First-principles data

copper magnesium aluminum selenide CuMg2AlSe4 (Pmn21) | r²SCAN+rVV10 | net magnetic moment: 0.00 μB/atom
BaSiN2 (Cmce) | r2SCAN | net magnetic moment: 0.00 μB/atom
Ag2Ta4O11 (R-3c) | r²SCANh | net magnetic moment: 0.00 μB/atom
magnesium scandium niobium oxide MgSc5Nb6O24 (P-1) | r2SCAN (remark: the magnetic order is undecided) | net magnetic moment: 0.03 μB/atom
ScIn2Se4 (R-3m) | vdW-DF-cx | net magnetic moment: 0.00 μB/atom
ScCrO4Cl (P-1) | r2SCAN | net magnetic moment: 0.00 μB/atom
PbHf(BO3)2 (R-3) | r2SCAN | net magnetic moment: 0.00 μB/atom
mercury titanium telluride Hg2TiTe4 (I-4) | r²SCAN+rVV10 | net magnetic moment: 0.00 μB/atom
Cu3Cd2Ge (P4132) | revTPSS | net magnetic moment: 0.00 μB/atom
mercury cadmium selenide Hg3CdSe4 (Pmn21) | r²SCAN+rVV10 | net magnetic moment: 0.00 μB/atom
GeSi3Ti4 (P21/m) | r2SCAN | net magnetic moment: 0.00 μB/atom
B8N8O6Ti3 (P21) | r2SCAN | net magnetic moment: 0.00 μB/atom
silver nickel oxide (AgNiO2) (Pmmn) | r2SCAN | net magnetic moment: 0.00 μB/atom
MnAuSe2 (P63/mmc) | r2SCAN (remark: the magnetic order is undecided) | net magnetic moment: 1.00 μB/atom
MnBe2P2 (P-4m2) | r2SCAN | net magnetic moment: 0.00 μB/atom
scandium thorium nitride ScTh3N5 (P3m1) | HSEsol | net magnetic moment: 0.00 μB/atom
copper titanium telluride Cu3TiTe4 (P-43m) | r²SCAN+rVV10 | net magnetic moment: 0.00 μB/atom
Cu16GeMg8S8Se23Si8 (Cm) | r²SCANh (remark: the magnetic order is undecided) | net magnetic moment: 0.03 μB/atom
Hf2B2O7 (Pnma) | HSE06 | net magnetic moment: 0.00 μB/atom
CuMoSBr (P63/m) | r2SCAN | net magnetic moment: 0.00 μB/atom
cesium lithium antimonide CsLi2Sb (P-3m1) | r²SCAN+rVV10 | net magnetic moment: 0.00 μB/atom
MgZn2-type Al2Hf | PBEsol | net magnetic moment: 0.00 μB/atom
manganese carbide Mn5C2 (C2/c) | r2SCAN | net magnetic moment: 0.18 μB/atom
monoclinic Pt3Si | PBEsol | net magnetic moment: 0.00 μB/atom